According to r2SCAN+rVV10, glassy As19Te81 (remark: a learned potential made the glass; this method failed its lab check; its conductivities tend to be low) has a κ_AF at 600 K of 0.135 W/m·K.

According to r2SCAN+rVV10, glassy Ga8Ge26Te66 (remark: a learned potential made the glass; this method failed its lab check; its conductivities tend to be low) has a κ_AF at 600 K of 0.132 W/m·K.

At the r2SCAN+rVV10 level, glassy O0.5833In0.1667Ga0.1667Zn0.0833 (remark: a learned potential made the glass; this method failed its lab check; its conductivities tend to be low) shows a κ_AF at 600 K of 0.888 W/m·K.

According to r2SCAN+rVV10, amorphous Ta50Bi30Ti12Nb8 oxide (remark: a learned potential made the glass; this method failed its lab check; its conductivities tend to be low) has a κ_AF at 600 K of 0.743 W/m·K.

According to r2SCAN+rVV10, glassy Si0.68Mg0.32O1.68 (remark: a learned potential made the glass; this method failed its lab check; its conductivities tend to be low) has a κ_AF at 600 K of 1.21 W/m·K.

At the r2SCAN+rVV10 level, glassy Ge28Se10Te62 (remark: a learned potential made the glass; this method failed its lab check; its conductivities tend to be low) shows a κ_AF at 600 K of 0.130 W/m·K.

According to r2SCAN+rVV10, glassy Si-B (40 at.% B, balance Si, 2.215 g/cc) (remark: a learned potential made the glass; this method failed its lab check; its conductivities tend to be low) has a κ_AF at 100 K of 0.406 W/m·K, a κ_AF at 150 K of 0.553 W/m·K, a κ_AF at 200 K of 0.639 W/m·K, a κ_AF at 250 K of 0.691 W/m·K, a κ_AF at 400 K of 0.761 W/m·K and a κ_AF at 500 K of 0.780 W/m·K.

According to r2SCAN+rVV10, glassy Ge47Sb9Se29Te15 (remark: a learned potential made the glass; this method failed its lab check; its conductivities tend to be low) has a κ_AF at 100 K of 0.170 W/m·K, a κ_AF at 150 K of 0.180 W/m·K, a κ_AF at 200 K of 0.185 W/m·K, a κ_AF at 250 K of 0.187 W/m·K, a κ_AF at 400 K of 0.189 W/m·K and a κ_AF at 500 K of 0.190 W/m·K.

At the r2SCAN+rVV10 level, glassy Zn0.42Ge0.29W0.2Ga0.09O1.735 (remark: a learned potential made the glass; this method failed its lab check; its conductivities tend to be low) shows a κ_AF at 600 K of 0.692 W/m·K.

According to r2SCAN+rVV10, glassy HfAlZrOxNy (Hf:Al:Zr = 68:20:12, O:N = 72:28) (remark: a learned potential made the glass; this method failed its lab check; its conductivities tend to be low) has a κ_AF at 600 K of 0.994 W/m·K.

At the r2SCAN+rVV10 level, amorphous Ta71Si24Al5 oxide (remark: a learned potential made the glass; this method failed its lab check; its conductivities tend to be low) shows a κ_AF at 600 K of 0.704 W/m·K.

At the r2SCAN+rVV10 level, glassy Hf0.59Sc0.17Zr0.15Si0.09O1.915 (remark: a learned potential made the glass; this method failed its lab check; its conductivities tend to be low) shows a κ_AF at 100 K of 0.399 W/m·K, a κ_AF at 150 K of 0.560 W/m·K, a κ_AF at 200 K of 0.681 W/m·K, a κ_AF at 250 K of 0.768 W/m·K, a κ_AF at 400 K of 0.908 W/m·K and a κ_AF at 500 K of 0.951 W/m·K.